{"compound": "orthorhombic ordered Mg0.5Zn0.5GeAs2", "space_group": "P222_1", "system": "wavelength: 630, thickness: 500, diameter: 5, bias: 0, gap: HSE06, bands: semilocal", "method": "AMSET (on r2SCAN's bands)", "electron mobility (μe) in the PD [cm2/V·s]": 4930.3, "μp in the photodiode [cm2/V·s]": 390.0}
{"compound": "monoclinic ordered Sn0.5Ge0.5Se0.5S0.5", "space_group": "P2_1/m", "system": "wavelength: 670, thickness: 2500, diameter: 30, bias: 5, gap: HSE06, bands: semilocal", "method": "AMSET (on r2SCAN's bands)", "electron mobility (μe) in the PD [cm2/V·s]": 145.5, "μp in the photodiode [cm2/V·s]": 95.1}
{"compound": "orthorhombic ZnGeSe3", "space_group": "C222_1", "system": "wavelength: 470, thickness: 500, diameter: 20, bias: 1.2, gap: HSE06, bands: semilocal", "method": "AMSET (on r2SCAN's bands)", "electron mobility (μe) in the PD [cm2/V·s]": 65.3, "μp in the photodiode [cm2/V·s]": 30.9}
{"compound": "rhombohedral CaCeAs2", "space_group": "R-3m", "system": "wavelength: 850, thickness: 1500, diameter: 20, bias: 2, gap: HSE06, bands: hse06", "method": "AMSET (on HSE06's bands)", "electron mobility (μe) in the PD [cm2/V·s]": 1.6, "μp in the photodiode [cm2/V·s]": 45.3}
{"compound": "orthorhombic Sr2Bi2O7", "space_group": "Imma", "system": "wavelength: 430, thickness: 400, diameter: 20, bias: 0.8, gap: HSE06, bands: semilocal", "method": "AMSET (on r2SCAN's bands)", "electron mobility (μe) in the PD [cm2/V·s]": 64.9, "μp in the photodiode [cm2/V·s]": 3.3}
{"compound": "orthorhombic Ca2Ga2O5", "space_group": "Pbcm", "method": "AMSET (on r2SCAN's bands)", "electron mobility (μe) in the PD [cm2/V·s]": 113.2, "μp in the photodiode [cm2/V·s]": 15.9}
{"compound": "monoclinic ordered In0.5Ga0.5As0.25P0.75", "space_group": "C2", "system": "wavelength: 670, thickness: 2000, diameter: 20, bias: 3, gap: HSE06, bands: semilocal, shift: 0.12", "method": "AMSET (on r2SCAN's bands)", "remark": "with an input set by hand", "electron mobility (μe) in the PD [cm2/V·s]": 2863.9, "μp in the photodiode [cm2/V·s]": 239.2}
{"compound": "Cd2B2O5", "space_group": "P-1", "system": "wavelength: 248, thickness: 2000, diameter: 80, bias: 5, gap: HSE06, bands: semilocal, electron mobility: 100", "method": "a device simulation on DFT inputs", "remark": "with an input set by hand", "electron mobility (μe) in the PD [cm2/V·s]": 100.0}
{"compound": "orthorhombic Sr3Ca6Sn2GeS12", "space_group": "Pmm2", "method": "AMSET (on r2SCAN's bands)", "electron mobility (μe) in the PD [cm2/V·s]": 54.2, "μp in the photodiode [cm2/V·s]": 55.3}
{"compound": "CsRbSn2O3", "space_group": "R-3m", "system": "wavelength: 580, thickness: 600, diameter: 10, bias: 0.5, gap: HSE06, bands: semilocal", "method": "AMSET (on r2SCAN's bands)", "electron mobility (μe) in the PD [cm2/V·s]": 45.2, "μp in the photodiode [cm2/V·s]": 73.4}
{"compound": "cubic spinel Zn2GeO4", "space_group": "Fd-3m", "system": "wavelength: 266, thickness: 1200, diameter: 40, bias: 3, gap: HSE06, bands: semilocal", "method": "AMSET (on r2SCAN's bands)", "electron mobility (μe) in the PD [cm2/V·s]": 233.0, "μp in the photodiode [cm2/V·s]": 10.3}
{"compound": "monoclinic LuYGaSbO7", "space_group": "C2/c", "method": "AMSET (on r2SCAN's bands)", "electron mobility (μe) in the PD [cm2/V·s]": 80.5, "μp in the photodiode [cm2/V·s]": 1.7}
{"compound": "triclinic ordered Sn0.5Si0.5O2", "space_group": "P-1", "system": "wavelength: 248, thickness: 2000, diameter: 80, bias: 5, gap: HSE06, bands: semilocal", "method": "AMSET (on r2SCAN's bands)", "electron mobility (μe) in the PD [cm2/V·s]": 69.0, "μp in the photodiode [cm2/V·s]": 2.5}
{"compound": "orthorhombic KTmMo2O8", "space_group": "Pbcn", "method": "AMSET (on r2SCAN's bands)", "electron mobility (μe) in the PD [cm2/V·s]": 1.0, "μp in the photodiode [cm2/V·s]": 1.3}
{"compound": "trigonal Ba3CaMg5Bi6", "space_group": "P31m", "system": "wavelength: 980, thickness: 1000, diameter: 20, bias: 1, gap: HSE06, bands: hse06", "method": "AMSET (on HSE06's bands)", "electron mobility (μe) in the PD [cm2/V·s]": 1335.8, "μp in the photodiode [cm2/V·s]": 81.4}
{"compound": "MgSnN2", "space_group": "P21/c", "system": "wavelength: 470, thickness: 500, diameter: 20, bias: 1.2, gap: HSE06, bands: semilocal", "method": "AMSET (on r2SCAN's bands)", "electron mobility (μe) in the PD [cm2/V·s]": 1170.7, "μp in the photodiode [cm2/V·s]": 50.9}